Task: estimate the LAK on r2SCAN geometries result for an O atom (bonded to 3 In at 2.05 to 2.16 Å) in amorphous In-Ga-Zn oxide (In:Ga:Zn = 2:3:1) (defect-free, quenched sample 5) (remark: such values missed their lab check; a learned potential made the glass).
Answer: ¹⁷O NMR quadrupolar coupling parameter C_Q 3.79 MHz

Task: estimate the LAK on r2SCAN geometries result for an O atom (bonded to 3 Ga; 3.11 Å from the defect) at an O vacancy (charge +2; the missing O was bonded to 3 Ga; nearest metals Ga at 1.9 Å, Ga at 2.2 Å, Ga at 2.6 Å, In at 2.8 Å and Ga at 3.1 Å) in amorphous In-Ga-O with In:Ga = 1:2 (remark: such values missed their lab check; a learned potential made the glass; includes a lasting rearrangement of the glass).
Answer: ¹⁷O NMR quadrupolar coupling parameter C_Q 4.54 MHz

Task: estimate the HSE06 on r2SCAN geometries result for an O atom (bonded to 1 In and 3 Zn; 2.70 Å from the defect) at an O vacancy holding one H (charge -1; as H on metal; the missing O was bonded to 3 In and 1 Zn; nearest metals In at 2.1 Å, Zn at 2.3 Å, In at 2.4 Å, In at 2.4 Å and In at 3.1 Å) in amorphous In-Ga-Zn oxide (In:Ga:Zn = 1:3:6) (remark: such values missed their lab check; a learned potential made the glass; it may ionize in a larger cell; metals trap two of the electrons, and in HSE06 such forms are almost never as stable as charge +1).
Answer: ¹⁷O NMR quadrupolar coupling parameter C_Q -2.65 MHz

Task: estimate the LAK on r2SCAN geometries result for an O atom (bonded to 3 Ga; 2.75 Å from the defect) (the lower in coupling of 2 such) at an O vacancy with one H 3.2 Å away (charge -1; as H on metal; the missing O was bonded to 3 Ga; the metals nearest to the vacant site are Ga at 1.6 Å, In at 1.8 Å, Ga at 2.1 Å, Ga at 3.1 Å and Ga at 3.4 Å) in amorphous In-Ga-O with In:Ga = 1:5 (remark: such values missed their lab check; a learned potential made the glass; metals trap two of the electrons, and in HSE06 such forms are almost never as stable as charge +1).
Answer: ¹⁷O NMR quadrupolar coupling parameter C_Q 4.35 MHz

Q: What does HSE06 on r2SCAN geometries give for an O atom (bonded to 4 Zn; 2.73 Å from the defect) at an O vacancy with one H 3.0 Å away (charge -1; as H on metal; the missing O was bonded to 1 In and 3 Zn; the metals nearest to the vacant site are Zn at 1.4 Å, Zn at 1.5 Å, In at 2.1 Å, Zn at 2.5 Å and Zn at 3.2 Å) in amorphous In-Zn-O with In:Zn = 1:3 (remark: such values missed their lab check; a learned potential made the glass; it may ionize in a larger cell; metals trap two of the electrons, and in HSE06 such forms are almost never as stable as charge +1)?
A: The ¹⁷O NMR quadrupolar coupling parameter C_Q is 3.13 MHz.

Task: estimate the LAK on r2SCAN geometries result for an O atom (bonded to 2 Ga at 1.79 Å) in amorphous Ga-Zn-O with Ga:Zn = 2:1 (defect-free, quenched sample 7) (remark: such values missed their lab check; a learned potential made the glass).
Answer: ¹⁷O NMR quadrupolar coupling parameter C_Q -4.76 MHz

Q: What does LAK on r2SCAN geometries give for an O atom (bonded to 2 In and 2 Zn at 2.03 to 2.20 Å) in a-In–Ga–Zn–O with cation ratio In:Ga:Zn = 2:1:3 (defect-free, quenched sample 6) (remark: such values missed their lab check; a learned potential made the glass)?
A: The ¹⁷O NMR quadrupolar coupling parameter C_Q is 2.74 MHz.

Task: estimate the HSE06 on r2SCAN geometries result for an O atom (neighbours Ga at 1.84 Å (which has 4 O), In at 2.11 Å (3 O), In at 2.13 Å (5 O); 1.97 Å from the defect) at an O vacancy with one H 3.4 Å away (charge -1; as H on metal; the missing O was bonded to 3 In and 1 Ga; the metals nearest to the vacant site are In at 1.5 Å, In at 2.0 Å, Ga at 2.2 Å, In at 3.3 Å and Ga at 3.6 Å) in amorphous In-Ga-O with In:Ga = 1:1 (remark: such values missed their lab check; a learned potential made the glass; metals trap two of the electrons, and in HSE06 such forms are almost never as stable as charge +1).
Answer: ¹⁷O NMR quadrupolar coupling parameter C_Q 5.07 MHz and electric field gradient asymmetry parameter 0.21

Q: What does r2SCAN with semicore states give for an O atom (bonded to 3 Ga at 1.88 to 1.95 Å) in amorphous Ga-Zn-O with Ga:Zn = 5:1 (defect-free, quenched sample 3) (remark: such values missed their lab check; a learned potential made the glass)?
A: The ¹⁷O NMR quadrupolar coupling parameter C_Q is 4.55 MHz.

Q: What does HSE06 on r2SCAN geometries give for an O atom (bonded to 1 Ga and 3 Zn; 3.28 Å from the defect) at interstitial H (charge -1; as a hydroxyl; nearest metals Zn at 2.4 Å, Zn at 2.5 Å, Zn at 2.6 Å, Zn at 2.6 Å and Zn at 2.8 Å) in amorphous Ga-Zn-O with Ga:Zn = 1:5 (remark: such values missed their lab check; a learned potential made the glass; it may ionize in a larger cell; metals trap two of the electrons, and in HSE06 such forms are almost never as stable as charge +1; includes a lasting rearrangement of the glass)?
A: The ¹⁷O NMR quadrupolar coupling parameter C_Q is -2.98 MHz.

Q: What does LAK on r2SCAN geometries give for an O atom (bonded to 3 In and 1 Ga; 3.96 Å from the defect) at an O vacancy holding one H (charge -1; as H on metal; the missing O was bonded to 3 In; nearest metals In at 1.9 Å, In at 2.0 Å, In at 2.4 Å, In at 3.0 Å and Ga at 3.5 Å) in a-In–Ga–Zn–O with cation ratio In:Ga:Zn = 3:2:1 (remark: such values missed their lab check; a learned potential made the glass; metals trap two of the electrons, and in HSE06 such forms are almost never as stable as charge +1)?
A: The ¹⁷O NMR quadrupolar coupling parameter C_Q is 2.49 MHz.

Task: estimate the HSE06 on r2SCAN geometries result for an O atom (bonded to 3 In and 1 Ga; to 2 In and 1 Ga without the defect; 2.84 Å from the defect) at interstitial H (charge -1; as H on metal; nearest metals Zn at 1.7 Å, In at 1.9 Å, In at 2.7 Å, In at 3.3 Å and Ga at 3.3 Å) in a-In–Ga–Zn–O with cation ratio In:Ga:Zn = 5:1:3 (remark: such values missed their lab check; a learned potential made the glass; usually not the lowest form at this charge).
Answer: ¹⁷O NMR quadrupolar coupling parameter C_Q 4.37 MHz

Q: What does LAK on r2SCAN geometries give for an O atom (bonded to 4 In at 2.09 to 2.35 Å) in a-In–Ga–Zn–O with cation ratio In:Ga:Zn = 10:1:1 (defect-free, quenched sample 5) (remark: such values missed their lab check; a learned potential made the glass)?
A: The ¹⁷O NMR quadrupolar coupling parameter C_Q is 2.59 MHz.

Q: What does r²SCAN give for an O atom (bonded to 1 Ga and 3 Zn; 3.06 Å from the defect) at an O vacancy holding one H (charge +1; as H on metal; the missing O was bonded to 1 Ga and 2 Zn; nearest metals Zn at 1.7 Å, Zn at 2.0 Å, Ga at 2.9 Å, Ga at 3.0 Å and Ga at 3.4 Å) in amorphous Ga-Zn oxide (Ga:Zn = 1:1) (remark: such values missed their lab check; a learned potential made the glass)?
A: The ¹⁷O NMR quadrupolar coupling parameter C_Q is 3.75 MHz and the electric field gradient asymmetry parameter is 0.63.

Q: What does HSE06 on r2SCAN geometries give for an O atom (bonded to 4 Zn; 3.21 Å from the defect) at an O vacancy with one H 2.1 Å away (charge -1; as H on metal; the missing O was bonded to 1 In and 3 Zn; the metals nearest to the vacant site are Zn at 1.6 Å, Zn at 1.9 Å, In at 2.0 Å, Zn at 2.7 Å and Zn at 3.3 Å) in amorphous In-Ga-Zn oxide (In:Ga:Zn = 3:1:1) (remark: such values missed their lab check; a learned potential made the glass; it may ionize in a larger cell; metals trap two of the electrons, and in HSE06 such forms are almost never as stable as charge +1)?
A: The ¹⁷O NMR quadrupolar coupling parameter C_Q is 2.10 MHz.

Q: What does r²SCAN give for an O atom (bonded to 2 In and 1 Ga; 3.97 Å from the defect) at an O vacancy holding one H (charge +1; as H on metal; the missing O was bonded to 4 In; nearest metals In at 2.1 Å, In at 2.1 Å, In at 2.4 Å, In at 2.5 Å and Ga at 3.4 Å) in amorphous In-Ga-O with In:Ga = 2:1 (remark: such values missed their lab check; a learned potential made the glass)?
A: The ¹⁷O NMR quadrupolar coupling parameter C_Q is 5.03 MHz and the electric field gradient asymmetry parameter is 0.73.

Q: What does r²SCAN give for an O atom (bonded to 1 In and 2 Ga; 3.17 Å from the defect) at an O vacancy (charge +2; the missing O was bonded to 1 In and 2 Ga; nearest metals In at 1.8 Å, Ga at 2.2 Å, Ga at 2.5 Å, In at 3.2 Å and Ga at 3.5 Å) in a-In–Ga–Zn–O with cation ratio In:Ga:Zn = 1:4:1 (remark: such values missed their lab check; a learned potential made the glass; includes a lasting rearrangement of the glass)?
A: The ¹⁷O NMR quadrupolar coupling parameter C_Q is 6.06 MHz and the electric field gradient asymmetry parameter is 0.10.

Task: estimate the LAK on r2SCAN geometries result for an O atom (bonded to 2 Ga and 1 Zn; 3.48 Å from the defect) at an O vacancy holding two H (charge 0; as two H on metals; the missing O was bonded to 2 In, 1 Ga and 1 Zn; nearest metals Zn at 2.1 Å, In at 2.2 Å, Ga at 2.3 Å, In at 2.4 Å and In at 3.3 Å) in amorphous In-Ga-Zn oxide (In:Ga:Zn = 1:2:1) (remark: such values missed their lab check; a learned potential made the glass).
Answer: ¹⁷O NMR quadrupolar coupling parameter C_Q 4.43 MHz

Q: What does r²SCAN give for an O atom (bonded to 2 Ga and 2 Zn; to 1 Ga and 2 Zn without the defect; 2.67 Å from the defect) at interstitial H (charge -1; as a hydroxyl; nearest metals Zn at 2.3 Å, Zn at 2.4 Å, Zn at 2.6 Å, Zn at 2.7 Å and Ga at 3.0 Å) in amorphous Ga-Zn-O with Ga:Zn = 1:2 (remark: such values missed their lab check; a learned potential made the glass; metals trap two of the electrons, and in HSE06 such forms are almost never as stable as charge +1; includes a lasting rearrangement of the glass)?
A: The ¹⁷O NMR quadrupolar coupling parameter C_Q is 1.90 MHz and the electric field gradient asymmetry parameter is 0.67.

Q: What does LAK on r2SCAN geometries give for an O atom (bonded to 4 Zn; 3.91 Å from the defect) at an O vacancy with one H 3.9 Å away (charge -1; as H on metal; the missing O was bonded to 1 In and 3 Zn; the metals nearest to the vacant site are In at 1.7 Å, Zn at 1.8 Å, In at 2.4 Å, In at 2.5 Å and Zn at 3.2 Å) in amorphous In-Zn-O with In:Zn = 1:2 (remark: such values missed their lab check; a learned potential made the glass; it may ionize in a larger cell; metals trap two of the electrons, and in HSE06 such forms are almost never as stable as charge +1; includes a lasting rearrangement of the glass)?
A: The ¹⁷O NMR quadrupolar coupling parameter C_Q is -2.96 MHz.

Q: What does r²SCAN give for an O atom (bonded to 3 In and 1 Zn; 2.84 Å from the defect) at an O vacancy holding one H (charge +1; as H on metal; the missing O was bonded to 2 In and 1 Zn; nearest metals Zn at 1.8 Å, In at 2.1 Å, In at 2.6 Å, In at 3.7 Å and Zn at 3.8 Å) in amorphous In-Zn oxide (In:Zn = 2:1) (remark: such values missed their lab check; a learned potential made the glass; includes a lasting rearrangement of the glass)?
A: The ¹⁷O NMR quadrupolar coupling parameter C_Q is 1.77 MHz and the electric field gradient asymmetry parameter is 0.49.

Task: estimate the HSE06 on r2SCAN geometries result for an O atom (of a hydroxyl; neighbours In at 2.17 Å (which has 6 O), In at 2.25 Å (6 O), In at 2.25 Å (5 O); H at 0.987 Å; 0.99 Å from the defect) at interstitial H (charge +1; as a hydroxyl; nearest metals In at 2.6 Å, In at 2.7 Å, In at 2.7 Å, In at 2.8 Å and In at 2.8 Å) in amorphous In-Zn-O with In:Zn = 5:1 (remark: such values missed their lab check; a learned potential made the glass).
Answer: ¹⁷O NMR quadrupolar coupling parameter C_Q -5.05 MHz and electric field gradient asymmetry parameter 0.29

Task: estimate the r2SCAN with semicore states result for an O atom (bonded to 2 In and 1 Zn at 1.92 to 2.21 Å) in amorphous In-Ga-Zn oxide (In:Ga:Zn = 2:1:2) (defect-free, quenched sample 5) (remark: such values missed their lab check; a learned potential made the glass).
Answer: ¹⁷O NMR quadrupolar coupling parameter C_Q 2.29 MHz

Q: What does r²SCAN give for an O atom (bonded to 1 In, 1 Ga and 1 Zn; 3.92 Å from the defect) at an O vacancy holding one H (charge +1; as H on metal; the missing O was bonded to 1 In and 2 Zn; nearest metals Zn at 1.9 Å, Zn at 1.9 Å, In at 2.8 Å, Ga at 3.2 Å and Ga at 3.4 Å) in a-In–Ga–Zn–O with cation ratio In:Ga:Zn = 1:1:2 (remark: such values missed their lab check; a learned potential made the glass)?
A: The ¹⁷O NMR quadrupolar coupling parameter C_Q is 5.43 MHz and the electric field gradient asymmetry parameter is 0.33.

Q: What does LAK on r2SCAN geometries give for an O atom (bonded to 4 In at 2.12 to 2.40 Å) in a-In–Ga–Zn–O with cation ratio In:Ga:Zn = 4:1:1 (defect-free, quenched sample 5) (remark: such values missed their lab check; a learned potential made the glass)?
A: The ¹⁷O NMR quadrupolar coupling parameter C_Q is -3.10 MHz.

Q: What does LAK on r2SCAN geometries give for an O atom (bonded to 1 In and 2 Zn; 1.66 Å from the defect) at interstitial H (charge -1; as a hydroxyl; nearest metals Zn at 2.3 Å, In at 2.5 Å, Zn at 2.5 Å, Zn at 2.7 Å and In at 3.0 Å) in amorphous In-Zn-O with In:Zn = 1:1 (remark: such values missed their lab check; a learned potential made the glass; it may ionize in a larger cell; metals trap two of the electrons, and in HSE06 such forms are almost never as stable as charge +1; includes a lasting rearrangement of the glass; the sign means little, as η is near 1)?
A: The ¹⁷O NMR quadrupolar coupling parameter C_Q is -4.13 MHz.

Q: What does r2SCAN with semicore states give for an O atom (bonded to 3 Ga at 1.84 to 2.01 Å) in amorphous Ga<sub>2</sub>O<sub>3</sub> (defect-free, quenched sample 7) (remark: such values missed their lab check; a learned potential made the glass)?
A: The ¹⁷O NMR quadrupolar coupling parameter C_Q is 6.70 MHz.

Task: estimate the LAK on r2SCAN geometries result for an O atom (bonded to 4 In; 3.13 Å from the defect) at an O vacancy (charge +2; the missing O was bonded to 3 In and 1 Ga; nearest metals In at 2.1 Å, Ga at 2.4 Å, In at 2.5 Å, In at 2.7 Å and Ga at 3.3 Å) in amorphous In-Ga-O with In:Ga = 3:1 (remark: such values missed their lab check; a learned potential made the glass).
Answer: ¹⁷O NMR quadrupolar coupling parameter C_Q -2.79 MHz